crystal; symmetry; theory; result
Mg2OS; I-42d; r2SCAN; highest Γ-point phonon frequency of the simulation cell 496.4 1/cm
MoSe3; Imma; PET-MAD-S 1.6 (machine-learned potential); highest Γ-point phonon frequency of the simulation cell 294.6 1/cm
cubic Cs₂I₆KLa; Fm3̄m, cubic; PBEsol; highest Γ-point phonon frequency of the simulation cell 150.8 1/cm
orthorhombic PtRu; Pmma, orthorhombic; PET-OMat-S (machine-learned potential); highest Γ-point phonon frequency of the simulation cell 209.5 1/cm
BaMnSn; P4/nmm; r2SCAN; "highest Γ-point phonon frequency of the simulation cell 176.0 1/cm; largest atomic spin magnetic moment 4.414 μ_B"
Cd3HgTe4; Amm2; r2SCAN; "highest Γ-point phonon frequency of the simulation cell 151.3 1/cm; mixing enthalpy with respect to P42/mnm CdTe and P42/mnm HgTe 3.423 meV per atom"
rhombohedral CrIr₃; R3̄m, rhombohedral; MACE-MPA-0 (machine-learned potential); highest Γ-point phonon frequency of the simulation cell 215.3 1/cm
Mg2ClI3; Pm; rVV10; highest Γ-point phonon frequency of the simulation cell 267.8 1/cm